DFT results

| crystal | space group | method | elastic stiffness constant C11 [GPa] | elastic stiffness constant C12 [GPa] | elastic stiffness constant C13 [GPa] | elastic stiffness constant C22 [GPa] | elastic stiffness constant C23 [GPa] | elastic stiffness constant C33 [GPa] |
|---|---|---|---|---|---|---|---|---|
| Pt₃GaSi₂ (platinum gallium silicide) | P2₁/m, #11 | r2SCAN meta-GGA | 259 | 155 | 144 | 201 | 153 | 233 |